DFT results

C13H12Br2N4OZn in P-1, No. 2 | r²SCAN+rVV10 | formation energy relative to the convex hull: 232 meV/atom | cohesive energy (E_coh): 4.85 eV/atom | mass density: 2.15 g cm⁻³
Tb3SiBr3 in I4132, No. 214 | r²SCAN+rVV10 | shortest Tb–Si bond length: 2.75 angstrom | shortest Tb–Br bond length: 2.97 angstrom
alpha-tungsten monoboride in I41/amd, No. 141 | r2SCAN meta-GGA | absorption cross section per particle volume (C_abs/V) for a small sphere immersed in water, 400 to 700 nm: 12 μm²/μm³ | absorption cross section per particle volume (C_abs/V) for a small sphere immersed in water, 700 to 1350 nm: 3.7 μm²/μm³
K2CoO2 in P21/c, No. 14 | r²SCAN+U | CBM effective mass: 0.77 m0
Bi2OS2 in Cmc21, No. 36 | r²SCAN shifted to the HSE06 gap + SOC | na(589 nm): 4.77 | b-axis refractive index at 589 nm: 4.31 | c-axis refractive index at 589 nm: 3.92
Li2PaNpO6 in R-3 | r2SCAN meta-GGA | n(Np 5f) per atom summed over filled states: 3.6 | occupied Np 5f band center relative to the valence band maximum: -1.88 eV | n(O 2p) per atom summed over filled states: 4.7 | occupied O 2p band center relative to the valence band maximum: -3.61 eV
LaNi5H7 in P63mc | r2SCAN meta-GGA | total magnetic moment per atom: 0.00 μB per atom
Cu2SnCl6 in R-3, No. 148 | r²SCAN+rVV10 | energy offset between the first and second valence bands: 0.00 eV
Sr2SnGeTe5 in Cmc21, No. 36 | r²SCAN+rVV10 | bare plasma frequency ωpl: 1.07 eV | rms band velocity at the Fermi level: 3.43 ×10⁵ m/s | bulk resistivity × electron mean free path: 158 ×10⁻¹⁶ Ω m² | ωp,min: 0.78 eV | ħω_p (max): 1.33 eV | ρλ product along the best axis: 109 ×10⁻¹⁶ Ω m²
NbV5Ga2 in Pbam | r2SCAN meta-GGA | n(Ga 4p) per atom summed over filled states: 2.6 | centre of gravity of the occupied Ga 4p states with respect to the Fermi energy: -2.88 eV
La3AuSiS7 in P63, No. 173 | r2SCAN meta-GGA | shear modulus G: 34.4 GPa | Young's modulus: 88.3 GPa | Poisson's ratio: 0.28 | mass density: 5.18 g cm⁻³ | K: 67.5 GPa | universal elastic anisotropy index: 0.01
BaBiAlSe4 in P21/m, No. 11 | r²SCAN+rVV10 | formation energy relative to the convex hull: 75 meV/atom | cohesive energy (E_coh): 3.96 eV/atom | mass density: 5.68 g cm⁻³ | ΔHf (incl. SOC): -1.163 eV/atom
NbMnIr6 in P-6m2, No. 187 | r2SCAN meta-GGA | bare plasma frequency ωpl: 3.86 eV | rms band velocity at the Fermi level: 3.93 ×10⁵ m/s | bulk resistivity × electron mean free path: 14.1 ×10⁻¹⁶ Ω m² | ωp,min: 3.64 eV | ħω_p (max): 4.27 eV | ρλ product along the best axis: 11.7 ×10⁻¹⁶ Ω m²
C32H30N2O8 in P1, No. 1 | r²SCAN+rVV10 | shortest H–N bond length: 1.02 angstrom | shortest C–H bond length: 1.08 angstrom | shortest C–O bond length: 1.22 angstrom | shortest O–N bond length: 1.23 angstrom | smallest carbon–carbon separation d_min: 1.36 angstrom
V2GaC MAX phase | r2SCAN meta-GGA | mean Bader charge on vanadium atoms: 1.22 e | mean Bader charge on gallium atoms: -0.65 e | mean Bader charge on carbon atoms: -1.79 e
Au8Si in I4/mmm, No. 139 | r2SCAN meta-GGA (remark: elastically unstable) | C11: 155 GPa | C12: 137 GPa | C13: 145 GPa | C33: 153 GPa | C44: 16.7 GPa | C66: -1.7 GPa
YNi2SbO6 in R3, No. 146 | HSE06 hybrid DFT | largest absolute integrated magnetization in any Ni atomic sphere: 1.70 μB
Ag3Sn in Imm2, No. 44 | r2SCAN meta-GGA | imaginary part of the dielectric constant due to interband transitions at 0.5 eV: 49 | imaginary part of the dielectric constant due to interband transitions at 0.75 eV: 54 | imaginary part of the dielectric constant due to interband transitions at 1 eV: 32 | imaginary part of the dielectric constant due to interband transitions at 1.25 eV: 29 | imaginary part of the dielectric constant due to interband transitions at 1.5 eV: 29 | imaginary part of the dielectric constant due to interband transitions at 2 eV: 18
TlNiO3 in P21/c | r²SCAN+U shifted to the HSE06 gap | calculated offset of the absorption onset above the band gap: 0.43 eV | photon energy hν at the 10 per micron onset of direct absorption: 1.68 eV | direct absorption coefficient at 589 nm: 37 per μm | ideal PCE at 0.5 μm absorber thickness (direct transitions only): 21.6 %
K3YTa2O8 in P-3m1, No. 164 | r2SCAN meta-GGA | CBM effective mass: 0.55 m0
BiInS2 in C2/c, No. 15 | r²SCAN+rVV10 | absorption cross section per particle volume (C_abs/V) for a small sphere immersed in water, 400 to 700 nm: 21 μm²/μm³ | absorption cross section per particle volume (C_abs/V) for a small sphere immersed in water, 700 to 1350 nm: 12 μm²/μm³
Ni3Pd3Sn2 in Pmmm, No. 47 | r2SCAN meta-GGA | mean Bader charge on nickel atoms: -0.04 e | mean Bader charge on palladium atoms: -0.45 e | mean Bader charge on tin atoms: 0.73 e
PdCuAg2 in P4/mmm | r2SCAN meta-GGA | absolute value of eQV_zz/h at the copper nucleus: 9.62 MHz | highest nuclear quadrupole resonance frequency of copper: 4.81 MHz | EFG Vzz (Ag): 3.98 ×10²¹ V/m² | EFG asymmetry parameter η at the Ag site: 0.10
Ho2CoGa8 in P4/mmm, No. 123 | r2SCAN meta-GGA | mean Ho Bader volume: 15.6 Å³ | mean Co Bader volume: 13.9 Å³ | mean Ga Bader volume: 18.3 Å³